{"compound": "a-Si–Ca–O–N (26.5 at.% Si, 13 at.% Ca, 49.6 at.% O and 10.9 at.% N)", "method": "r²SCAN+rVV10", "remark": "a learned potential made the glass", "constant-volume specific heat (harmonic approximation, 500 K) [J/(g K)]": 0.919, "constant-volume specific heat (harmonic approximation, 600 K) [J/(g K)]": 0.971}
{"compound": "amorphous H48Si30N22 at 2.353 g/cm³", "method": "r²SCAN+rVV10", "remark": "a learned potential made the glass; the glass is under strong stress", "constant-volume specific heat (harmonic approximation, 100 K) [J/(g K)]": 0.248, "constant-volume specific heat (harmonic approximation, 150 K) [J/(g K)]": 0.421, "constant-volume specific heat (harmonic approximation, 200 K) [J/(g K)]": 0.588, "constant-volume specific heat (harmonic approximation, 250 K) [J/(g K)]": 0.749, "constant-volume specific heat (harmonic approximation, 300 K) [J/(g K)]": 0.896, "constant-volume specific heat (harmonic approximation, 400 K) [J/(g K)]": 1.14}
{"compound": "MoW metallic glass (atomic ratio Mo:W = 79:21)", "method": "r²SCAN", "remark": "a learned potential made the glass; some cells are partly ordered", "constant-volume specific heat (harmonic approximation, 100 K) [J/(g K)]": 0.142, "constant-volume specific heat (harmonic approximation, 150 K) [J/(g K)]": 0.177, "constant-volume specific heat (harmonic approximation, 200 K) [J/(g K)]": 0.193, "constant-volume specific heat (harmonic approximation, 250 K) [J/(g K)]": 0.202, "constant-volume specific heat (harmonic approximation, 300 K) [J/(g K)]": 0.206, "constant-volume specific heat (harmonic approximation, 400 K) [J/(g K)]": 0.211}
{"compound": "a-TaN (atomic ratio Ta:N = 77:23)", "method": "r²SCAN", "remark": "a learned potential made the glass; some cells are partly ordered", "constant-volume specific heat (harmonic approximation, 100 K) [J/(g K)]": 0.102, "constant-volume specific heat (harmonic approximation, 150 K) [J/(g K)]": 0.125, "constant-volume specific heat (harmonic approximation, 200 K) [J/(g K)]": 0.138, "constant-volume specific heat (harmonic approximation, 250 K) [J/(g K)]": 0.148, "constant-volume specific heat (harmonic approximation, 300 K) [J/(g K)]": 0.154, "constant-volume specific heat (harmonic approximation, 400 K) [J/(g K)]": 0.162}
{"compound": "a-Al–B–Si–Ba–O–N (18.5 at.% Al, 13.3 at.% B, 7.7 at.% Si, 3.4 at.% Ba, 37.6 at.% O and 19.4 at.% N)", "method": "r²SCAN+rVV10", "remark": "a learned potential made the glass", "constant-volume specific heat (harmonic approximation, 100 K) [J/(g K)]": 0.223, "constant-volume specific heat (harmonic approximation, 150 K) [J/(g K)]": 0.359, "constant-volume specific heat (harmonic approximation, 200 K) [J/(g K)]": 0.480, "constant-volume specific heat (harmonic approximation, 250 K) [J/(g K)]": 0.584, "constant-volume specific heat (harmonic approximation, 300 K) [J/(g K)]": 0.670, "constant-volume specific heat (harmonic approximation, 400 K) [J/(g K)]": 0.799}
{"compound": "amorphous In14Ag9As5Se72", "method": "r²SCAN+rVV10", "remark": "a learned potential made the glass", "constant-volume specific heat (harmonic approximation, 100 K) [J/(g K)]": 0.217, "constant-volume specific heat (harmonic approximation, 150 K) [J/(g K)]": 0.250, "constant-volume specific heat (harmonic approximation, 200 K) [J/(g K)]": 0.265, "constant-volume specific heat (harmonic approximation, 250 K) [J/(g K)]": 0.273, "constant-volume specific heat (harmonic approximation, 300 K) [J/(g K)]": 0.278, "constant-volume specific heat (harmonic approximation, 400 K) [J/(g K)]": 0.282}
{"compound": "a-SnGeAsTe (atomic ratio Sn:Ge:As:Te = 15:20:30:35)", "method": "r²SCAN+rVV10", "remark": "a learned potential made the glass", "constant-volume specific heat (harmonic approximation, 100 K) [J/(g K)]": 0.191, "constant-volume specific heat (harmonic approximation, 150 K) [J/(g K)]": 0.219, "constant-volume specific heat (harmonic approximation, 200 K) [J/(g K)]": 0.232, "constant-volume specific heat (harmonic approximation, 250 K) [J/(g K)]": 0.238, "constant-volume specific heat (harmonic approximation, 300 K) [J/(g K)]": 0.242, "constant-volume specific heat (harmonic approximation, 400 K) [J/(g K)]": 0.246}
{"compound": "amorphous Ta58Pb42 oxide", "method": "r²SCAN+rVV10", "remark": "a learned potential made the glass", "constant-volume specific heat (harmonic approximation, 500 K) [J/(g K)]": 0.291, "constant-volume specific heat (harmonic approximation, 600 K) [J/(g K)]": 0.300}